First-principles data

v2-sregTM predicts that Ag3ScAs2O8 (space group C2/m, no. 12) (+0.8% (100) biaxial strain) (remark: doubtful) has a hole effective mass (harmonic mean over directions) of 3.736 m0.
GGA-PBEsol predicts that SnGe5SeTe5 (space group Cm, no. 8) (remark: doubtful) has a hole effective mass (harmonic mean over directions) of 0.133 m0.
LDA gives C6Cl8O4 (space group P-1, no. 2) (remark: doubtful) a hole effective mass (harmonic mean over directions) of 4.767 m0.
r²SCAN predicts that Cs6TeSO8F2 (space group F-43m, no. 216) (-3% (111) biaxial strain) (remark: doubtful) has a hole effective mass (harmonic mean over directions) of 3.416 m0.